Computed values

- ordered InAs$_{0.8}$Sb$_{0.2}$ (R3m): WC enthalpy of formation -0.17 eV per atom
- Sn3PO4F3 (R3): WC enthalpy of formation -2.04 eV per atom
- Hf2SnS4TeSe (Cm), +2.25% shear strain between [100] and [010]: rev-vdW-DF2 density of states within about 0.2 eV of the Fermi energy 0.237 states/eV per atom, stress in shear 0.239 GPa
- ordered Cs$_{1.5}$Rb$_{0.5}$Te (P$\bar{4}$m2), -1.5% biaxial strain in the (001) plane: DFT-LDA mean atomic volume 51.5 Å^3/atom
- Sc$_{2}$Te$_{2}$Se (Cc): DSH computed minimum direct band gap 1.542 eV
- Rb$_{2}$PtS$_{2}$ (Immm): DD-RSH-CAM computed minimum direct band gap 3.897 eV
- SnTiS2Se2 (P3m1), at 6 GPa: rVV10 mean atomic volume 20.8 Å^3/atom
- BaCu$_{2}$GeS$_{4}$ (P3$_{1}$21), at 1 GPa: DFT (PBEsol) (remark: without LO-TO splitting) highest optical phonon frequency at Γ 392 1/cm